First-principles data

Calculations on TiO₂ [P4₂/mnm, tetragonal] (on the lattice of SnO2) with rigid-ion Morse (force field) yield an arithmetic mean of the Voigt and Reuss shear moduli of 66.26 GPa, a modulus of elasticity (Hill average) of 165.1 GPa, an elastic modulus C11 of 184.9 GPa, an elastic modulus C12 of 24.16 GPa, an elastic modulus C13 of 89.03 GPa and an elastic modulus C33 of 244.7 GPa. Experimentally, unstrained TiO2 (rutile, P42/mnm) has a shear modulus of 111 GPa, a Young's modulus of 283 GPa (ceramic), a C11 of 269 GPa (298 K), a C12 of 176 GPa (single crystal, 293 K), a C13 of 146.6 GPa (single crystal) and a C33 of 483.95 GPa (single crystal, 298 K).

Calculations on ordered Ba₀.₅Ca₀.₅TiO₃ [Imm2, orthorhombic] (-3% uniaxial strain along [100], other dimensions held) with DFT (PBE) yield a strain energy per atom of 9.576 meV atom⁻¹ and a σ_uniaxial (tensile > 0) of -8.075 GPa.